orthorhombic Sn2HgCdCu4Te8 (Amm2) was studied in HSEsol, where its calculated band gap equals 0.3 eV. Within HSE, the trigonal KGeO6I(11-20) surface (P312) (7.6 Å thick film) is found to have a calculated band gap of 2.8 eV.